compound & system & method & remark & result \\
\hline
H2O(ads) on Ru(10-15) with an initial EtCp coverage of 1.8 per nm² & A = 1.69 nm² & rev-vdW-DF2 & - & Bader charge on the adsorbate (net) -0.03 e; adsorption-induced work function change 0.00 eV; highest harmonic wavenumber of the adsorbate 3497 cm-1 \\
aniline adsorbed on fluorinated bixbyite In2O3(111), with 10.1 F per nm² & coverage 0.56 per nm², intact & r2SCAN+rVV10 & one of several forms of this termination; a bond of the surface opens & Bader charge on the adsorbate (net, positive for electron loss) 0.20 e; adsorption-induced vacuum level shift -0.51 eV \\
SiCl adsorbed on Si-terminated TaSi2(10-12) with 11.8 × 10¹⁴ atoms/cm² of predeposited Si & A = 1.53 nm² & rev-vdW-DF2 & the surface itself rearranges; the layer rearranges into a higher form than its reference, and a lower one may exist & Bader charge on the adsorbate (net) -0.05 e; adsorption-induced work function change -0.03 eV; highest harmonic wavenumber of the adsorbate 513 cm-1 \\
NiCp2 adsorbed on Ni/Si-terminated NiSi(111) precovered with 2.6 N(CH3)2 per nm² & A = 1.54 nm² & rev-vdW-DF2 & - & Bader charge on the adsorbate (net) -1.07 e; adsorption-induced work function change -0.01 eV; highest harmonic wavenumber of the adsorbate 3153 cm-1 \\
CH3 on CH2CHCHCH2-precovered Mo(110) (1.8 CH2CHCHCH2/nm²) & A = 1.12 nm² & rev-vdW-DF2 & the layer has a lower arrangement that the search missed & Bader charge on the adsorbate (net) -0.54 e; adsorption-induced work function change -0.16 eV; highest harmonic wavenumber of the adsorbate 2820 cm-1 \\
N2 adsorbed on Ir(111) precovered with 1.9 (EtCp) per nm² & 1.61 nm² cell & rev-vdW-DF2 & - & Bader charge on the adsorbate (net) -0.28 e; adsorption-induced work function change 0.11 eV; highest harmonic wavenumber of the adsorbate 2084 cm-1 \\
HF* on Al/Rh-terminated RhAl(110) precovered with 9.9 F*/nm² & A = 1.01 nm² & rev-vdW-DF2 & the surface itself rearranges; the layer rearranges into a lower form than its reference; the layer has a lower arrangement that the search missed; the search may have missed a lower arrangement of the layer; may include a further rebuilding of the surface & Bader charge on the adsorbate (net) -0.08 e; adsorption-induced work function change -0.19 eV; highest harmonic wavenumber of the adsorbate 2011 cm-1 \\
MoOCl4_ad on the Si termination of tetragonal MoSi2(112) already bearing Cl adatoms at an areal density of 6.5 nm⁻² & A = 1.24 nm² & rev-vdW-DF2 & the surface itself rearranges; the layer rearranges into a higher form than its reference, and a lower one may exist; an adsorbed state may be short-lived; may include a further rebuilding of the surface & Bader charge on the adsorbate (net) -0.73 e; adsorption-induced work function change 0.13 eV; highest harmonic wavenumber of the adsorbate 927 cm-1 \\
dmap adsorbed on Ni-terminated δ-Ni2Si(100) (axes b < a < c) precovered with 15.3 Si per nm² & 1.05 nm² cell, dmap: 1-dimethylamino-2-propoxide & rev-vdW-DF2 & - & Bader charge on the adsorbate (net) -0.81 e; adsorption-induced work function change -1.14 eV; highest harmonic wavenumber of the adsorbate 3054 cm-1 \\
Ti(CH3CH(CH3)O)2 adsorbed on Si/Ti-terminated C54-TiSi2(131) (axes a < b < c) & - & rev-vdW-DF2 & - & Bader charge on the adsorbate (net) 0.11 e; ΔΦ upon adsorption (1 adsorbate per 1.11 nm²) -1.19 eV; highest harmonic wavenumber of the adsorbate 3021 cm-1 \\
CH3CCHCCH2 adsorbed on the Al/Cu-terminated (001) surface of η2-CuAl, indexed with b < c < a & - & rev-vdW-DF2 & - & Bader charge on the adsorbate (net) -1.67 e; ΔΦ upon adsorption (1 adsorbate per 1.23 nm²) -0.05 eV; highest harmonic wavenumber of the adsorbate 3024 cm-1 \\
SiH3(NiPr2)* on rutile SnO2(110) fluorinated with 4.7 on-top and 4.7 bridging F per nm² & molecular adsorption, coverage 0.78 nm⁻² & r2SCAN+rVV10 & the gap nearly closes, so it's sensitive to the cell and method; at best metastable, as a reacted form is lower in r2SCAN+rVV10 & Bader charge on the adsorbate (net, positive for electron loss) 0.97 e; adsorption-induced vacuum level shift -3.04 eV; size of the Hirshfeld-partitioned spin moment on the adsorbed species 0.97 μ_B \\